According to HSE06-D3(BJ)//r²SCAN+rVV10, the reaction O-H* + Ru(EtCp)2 → O-Ru(EtCp)* + EtCpH (Ru(EtCp)2 = bis(ethylcyclopentadienyl)ruthenium) at a full inhibitor layer of (dimethylamino)trimethylsilane (bound by SiMe3(NMe2) + H* → SiC3H9* + C2H7N; 3.4 per nm²), less one molecule per cell, on a-TiO<sub>2</sub> (4.1 OH/nm²) (1.46 nm² cell) (remark: not checked against measurements; one patch of a glass that a learned potential made) has a ΔE‡ relative to the separated reactants of 1.26 eV, an energy barrier with respect to the adsorbed state of 2.30 eV, a ΔE<sub>TS</sub> = E<sub>TS</sub>(with inhibitor) − E<sub>TS</sub>(without inhibitor), best site on each surface of 0.92 eV, a reaction energy from the separated reactants to the adsorbed products of 0.26 eV and a reaction energy between isolated reactants and isolated products of 1.51 eV.
At the DFT-r2SCAN level, Li on Zn's site at the I2 stacking fault on (0001) in ZnO [P63mc] (charge -1) (remark: not checked against measurements) shows a dopant segregation energy at the site closest to the fault plane, taken from the side of the polar fault with the lower dopant energy, negative values meaning segregation is favored of 0.076 eV and a dopant segregation energy at the most favorable site near the fault, taken from the side of the polar fault with the lower dopant energy, negative values meaning segregation is favored of 0.009 eV.
According to PBE0-D3(BJ)//ωB97X-D3(BJ), the gas-phase dissociative electron attachment e⁻ + GeCl3(OPh) → GeCl2(OPh)⁻ + Cl (remark: not checked against measurements) has a reaction threshold energy from thermochemistry at 0 K of 0.09 eV.
According to DFT-PBEsol, polar o-ZrO<sub>2</sub> with 6.25% of the cations replaced by Ti ((001) film at +2% biaxial strain, one quasi-random Zr30Ti2O64 cell, uniform polarization reversal with the polar and spacer layers swapping roles) (remark: not checked against measurements; probably an upper bound) has a switching barrier E<sub>b</sub> of 5.6 meV per formula unit.